r2SCAN predicts that a Ga atom (neighbours O at 1.87, 1.87 and 1.95 Å; H at 1.57 Å; nearest metal Ga at 3.01 Å; 1.57 Å from the defect) at an O vacancy holding two H (charge +2; as one H on metal and a hydroxyl; the missing O was bonded to 2 Ga and 1 Zn; nearest metals Ga at 1.8 Å, Ga at 2.1 Å, Zn at 2.5 Å, Ga at 2.9 Å and Ga at 3.1 Å) in a-GaZnO (Ga:Zn = 5:1) (remark: not checked against measurements; a learned potential made the glass; without the cell's charged background, about 0.2 eV higher per unit of positive charge; with the core hole its sign may differ) has an initial-state Ga 1s binding-energy shift (relative to its element's mean in the defect-free film) of 0.65 eV and an initial-state Ga 1s binding-energy shift (relative to the same atom without the defect) of 0.26 eV. r2SCAN gives a Ga atom (bonded to 4 O; 3.55 Å from the defect) at an O vacancy (charge 0; the missing O was bonded to 2 Ga and 1 Zn; nearest metals Ga at 1.5 Å, Ga at 1.6 Å, Zn at 3.3 Å, Ga at 3.3 Å and Ga at 3.5 Å) in amorphous Ga-Zn oxide (Ga:Zn = 2:1) (remark: not checked against measurements; a learned potential made the glass; with the core hole its sign may differ) an initial-state Ga 1s binding-energy shift (relative to its element's mean in the defect-free film) of -0.31 eV and an initial-state Ga 1s binding-energy shift (relative to the same atom without the defect) of -0.20 eV. r2SCAN gives a Ga atom (bonded to 4 O; 3.40 Å from the defect) at an O vacancy holding one H (charge -1; as H on metal; the missing O was bonded to 2 In, 1 Ga and 1 Zn; nearest metals In at 1.7 Å, Ga at 1.8 Å, Zn at 2.3 Å, In at 2.5 Å and Zn at 3.8 Å) in amorphous In-Ga-Zn oxide (In:Ga:Zn = 4:1:1) (remark: not checked against measurements; a learned potential made the glass; metals trap two of the electrons, and in HSE06 such forms are almost never as stable as charge +1; without the cell's charged background, about 0.2 eV higher per unit of positive charge; with the core hole its sign may differ) an initial-state Ga 1s binding-energy shift (relative to its element's mean in the defect-free film) of -0.06 eV and an initial-state Ga 1s binding-energy shift (relative to the same atom without the defect) of 0.03 eV. r2SCAN gives a Ga atom (bonded to 4 O; 2.55 Å from the defect) at interstitial H (charge -1; as H on metal; nearest metals Ga at 1.5 Å, Ga at 2.6 Å, Zn at 2.9 Å, Zn at 3.0 Å and Ga at 3.1 Å) in amorphous Ga-Zn oxide (Ga:Zn = 1:2) (remark: not checked against measurements; a learned potential made the glass; usually not the lowest form at this charge; includes a lasting rearrangement of the glass; without the cell's charged background, about 0.2 eV higher per unit of positive charge; with the core hole its sign may differ) an initial-state Ga 1s binding-energy shift (relative to its element's mean in the defect-free film) of -0.29 eV and an initial-state Ga 1s binding-energy shift (relative to the same atom without the defect) of -0.74 eV. r2SCAN predicts that a Ga atom (neighbours O at 1.85, 1.86, 1.89, 1.91 and 2.05 Å; nearest metal Ga at 2.79 Å; 2.59 Å from the defect) at interstitial H (charge +1; as a hydroxyl; nearest metals Ga at 2.3 Å, Ga at 2.6 Å, Ga at 2.8 Å, Ga at 2.8 Å and Ga at 2.8 Å) in a-InGaO (In:Ga = 1:5) (remark: not checked against measurements; a learned potential made the glass; without the cell's charged background, about 0.2 eV higher per unit of positive charge; with the core hole its sign may differ) has an initial-state Ga 1s binding-energy shift (relative to its element's mean in the defect-free film) of 0.27 eV and an initial-state Ga 1s binding-energy shift (relative to the same atom without the defect) of 0.44 eV. r2SCAN predicts that a Ga atom (bonded to 4 O; 3.69 Å from the defect) at an O vacancy holding one H (charge -1; as H on metal; the missing O was bonded to 1 In, 2 Ga and 1 Zn; nearest metals Zn at 1.6 Å, Ga at 2.0 Å, Ga at 2.1 Å, In at 2.5 Å and Ga at 2.9 Å) in a-In–Ga–Zn–O with cation ratio In:Ga:Zn = 2:3:1 (remark: not checked against measurements; a learned potential made the glass; it may ionize in a larger cell; metals trap two of the electrons, and in HSE06 such forms are almost never as stable as charge +1; without the cell's charged background, about 0.2 eV higher per unit of positive charge; with the core hole its sign may differ) has an initial-state Ga 1s binding-energy shift (relative to its element's mean in the defect-free film) of -0.22 eV and an initial-state Ga 1s binding-energy shift (relative to the same atom without the defect) of 0.07 eV. r2SCAN predicts that a Ga atom (bonded to 4 O; 3.55 Å from the defect) at an O vacancy (charge +2; the missing O was bonded to 2 In and 1 Ga; nearest metals Ga at 2.2 Å, In at 2.5 Å, Ga at 2.5 Å, In at 2.9 Å and In at 3.5 Å) in a-InGaO (In:Ga = 1:2) (remark: not checked against measurements; a learned potential made the glass; without the cell's charged background, about 0.2 eV higher per unit of positive charge; with the core hole its sign may differ) has an initial-state Ga 1s binding-energy shift (relative to its element's mean in the defect-free film) of -0.21 eV and an initial-state Ga 1s binding-energy shift (relative to the same atom without the defect) of 0.09 eV.